DFT results

Compound; Symmetry; System; Theory; Remark; Result
bare Ir(111) surface; -; "C atom (in C2H5N; bonded to 3 H and N) of the adsorbed product of the step NMe2* → MeN=CH2* + H* (earlier: NMe2 is adsorbed alone), coverage 0.98 per nm²"; RPBE ΔSCF on r2SCAN+rVV10 geometries; "not checked against measurements; the product may have lower forms"; core-level C 1s binding-energy shift (relative to C bonded to 3 H and N in gaseous HNMe2, after adding the adsorbate-free surface's work function) -1.04 eV
a C dangling bond (backed by three Si, a C adatom over a second-layer C) near the interface of SiO2 on the polar faces of 4H-SiC; -; 0.5 Å into the amorphous SiO2 from interface 1, the Si face, (0001), of 4H-SiC against SiO2, total charge 0, reaction: C• + HF → C-F + H; r2SCAN+rVV10; "one path at one site in one model; the released atom ends up bonded, not free; an end point may not be fully relaxed; not checked against measurements"; energy of the reaction-path end point relative to the neutral dangling bond and HF at infinite separation -0.86 eV
rutile GeO2; No. 136; v_Ge-Zr_Ge associate, in the lowest form on its migration path; DFT (r2SCAN); "a rival form or path lies close; not checked against measurements"; "relaxation volume of the defect with charge -4, electron chemical potential at the VBM 21.9 Å3; relaxation volume in charge state -4 with the Fermi level at the conduction band minimum -11.0 Å3"
a-InGaZnO4 obtained at a quenching rate of 3 K ps⁻¹; -; "O atom (of a hydroxyl; neighbours Zn at 2.05 Å (which has 5 O), Zn at 2.08 Å (5 O), In at 2.34 Å (5 O); H at 0.973 Å; 0.97 Å from the defect) at interstitial H (charge +1; as a hydroxyl; nearest metals Zn at 2.5 Å, Zn at 2.6 Å, In at 2.7 Å, Zn at 2.9 Å and Zn at 3.0 Å)"; r2SCAN with half a core hole; "such values missed their lab check; a learned potential made the glass"; "O K-edge absorption onset shift relative to the same atom without the defect 1.97 eV; E_centroid(with defect) − E_centroid(without defect) for the same atom's O K-edge absorption 1.12 eV"
Na_W in a-Ni55W45; -; mean over sites; DFT (r2SCAN); "not checked against measurements; a learned potential made the glass; only 1 site gave a value"; E_sub (vs. bulk Na and bulk W) 2.65 eV
reaction MoCp2Cl2* → MoCp2Cl* + Cl* on Mo(110) precovered with 11.4 O per nm²; -; 1.75 nm² cell; r2SCAN+rVV10//rev-vdW-DF2; "the same calculation in rev-vdW-DF2 missed its lab check on clean surfaces' barriers; the layer has a lower arrangement that the search missed; the barrier may be far too high, as the path may not begin at the reactant's lowest pose; the layer rearranges into a higher form than its reference, and a lower one may exist; no saddle was found on the path"; barrier along the proposed path, relative to the adsorbed reactant 0.55 eV
diamond (C); -; Ge_C-B_C associate, charge 0, spin 1/2, about C3v symmetry, nucleus: Ge with 3 C at 1.78 Å and 1 B at 1.86 Å, part of the defect, 1.86 Å from the atom with the most spin; hybrid DFT (HSE06); -; "germanium-73 quadrupole coupling constant (QCC) -51.3 MHz; EFG asymmetry parameter η 0.00; integrated spin magnetization in the atom's Voronoi volume 0.189 electrons; net s-electron spin within the atom's projector augmented-wave sphere 0.020 electrons; site-projected net spin of p character (PAW sphere) 0.210 electrons; d-orbital spin population in the atom's PAW sphere 0.013 electrons"
AlGaSb2; No. 115; point defect Pd_Ga, an ordered alloy; r2SCAN+rVV10; the spin is unsure; "unpaired electron number in the q = -2 state 1; on-site magnetic moment of Pd in the -2 charge state, integrated over the PAW sphere 0.25 μ_B"
clean (010)-oriented NiSi surface (Pnma convention, b shorter than a and c); -; "C atom (in C6H7; bonded to H and 2 C, and to Si of the surface) of reacted Pt(MeCp)Me3 (split into C2H6Pt (on Ni and Si), C6H7 (on Ni and Si) and CH3 (on Si)), coverage 0.89 per nm²"; r2SCAN+rVV10; "the thin slab distorts; the surface is metastable, as it has a lower form; other products may be lower"; "C-H bond distance 1.09 angstrom; shortest C–C bond length 1.49 angstrom; longest C-C bond distance 1.50 angstrom; distance from adsorbate C to the bonded surface Si atom 1.92 angstrom; height z (z = 0 at the top heavy atom of the adsorbate-free surface) 1.9 angstrom"
ZrHfO4; No. 7; Sc_Hf-F_O associate, polar orthorhombic phase, Hf and Zr in alternate (001) planes, charge +1, spin 1/2, on the O site with 2 Hf and 1 Zr at a mean 2.11 Å, about C1 symmetry, nucleus: Sc with 6 O at 2.07 to 2.25 Å and 1 F at 2.15 Å, part of the defect, 2.25 Å from the atom with the most spin; PBEsol on HSE06 geometries; a lower, rearranged state exists; integrated spin magnetization in the atom's Voronoi volume -0.007 electrons
fully NH-covered TiN(111), with NH on the N sites that continue the bulk lattice; -; "F atom (in F4S, which has no bond to the surface; bonded to S; one of 2 alike) of reacted SF6 (split into F4S (with no bond to the surface) and 2 × F (on Ti)), coverage 1.08 per nm²"; RPBE ΔSCF on r2SCAN+rVV10 geometries; "its lab check passed, but had no case like this; an idealized termination; other products may be lower; a charge-transfer final state, so the main line may lie higher"; BE(F 1s) relative to the Fermi edge with single-line experimental calibration 687.41 eV
bare W(110) surface; -; "C atom (in C8H23N4Zr; bonded to 3 H and N; one of 7 alike) of reacted Zr(NMe2)4 (split into C8H23N4Zr (on W) and H (on W)), coverage 0.88 per nm²"; r2SCAN ΔSCF on r2SCAN+rVV10 geometries; "not checked against measurements; other products may be lower"; "core-level C 1s binding-energy shift (relative to C bonded to 3 H and N in gaseous Zr(NMe2)4, a mean over 8 such atoms, after adding the adsorbate-free surface's work function) -0.51 eV; initial-state part of the C 1s shift (relative to C bonded to 3 H and N in gaseous Zr(NMe2)4, a mean over 8 such atoms, after adding the adsorbate-free surface's work function) 1.92 eV; final-state (screening) part of the C 1s shift (relative to C bonded to 3 H and N in gaseous Zr(NMe2)4, a mean over 8 such atoms, after adding the adsorbate-free surface's work function) -2.43 eV"
one iridium atom incorporated in MnP-type RhSi at the silicon lattice site 2.6 Å below the (011) surface terminated by silicon; -; axes b < a < c; BEEF-vdW on rescaled rev-vdW-DF2 geometries; the same calculation in rev-vdW-DF2 missed its lab check on pure metals; "formation energy of substitutional Ir on the Si site (referenced to the elemental solids) 3.21 eV; ΔE_seg (this site minus the equivalent site at 4.2 Å depth) -0.33 eV"
freestanding ZrO2 membrane with (001) faces and 6 cation layers, derived from the monoclinic P21/c polymorph; -; 2×1 cell, bare, doped with 2 In for Zr and 1 O vacancy per 54 Å² cell, dopants in the outermost cation layer; PBEsol on r2SCAN+rVV10 geometries; "the same calculation in r2SCAN+rVV10 missed its lab check; the doped film is only metastable with the dopants in the middle"; ΔE_seg(In) relative to the middle of the film, < 0 if favorable -0.752 eV per In
Pd2Si; No. 189; Ge diffusing interstitially; DFT (r2SCAN); -; "net Bader charge of the Ge atom in the transition state 0.39 e; m_Ge at the TS 0 μ_B; V_rel (saddle point) 26.0 Å3; closest Ge-Pd contact in the saddle-point configuration 2.44 angstrom; closest Ge-Si contact in the saddle-point configuration 2.84 angstrom"
a-SiOₓ (x = 1.5, Si44O66 model); -; reaction Si-O + NH3 → Si-NH2 + H-O of one molecule with one Si-O bond, at one 1.63 Å bond picked as typical, with the attacked Si bonded to 4 O, and the leaving O to 2 Si at an angle of 156° to the bond, in the product; r2SCAN+rVV10; the glass is a bond-switching model; "distance between the attacked Si and the leaving O 3.43 angstrom; d(Si–N) between the attacked atom and the N from the molecule 1.72 angstrom; distance of the transferred hydrogen atom from the molecule's nitrogen atom 1.65 angstrom; d(O_leaving–H_transferred) 1.00 angstrom"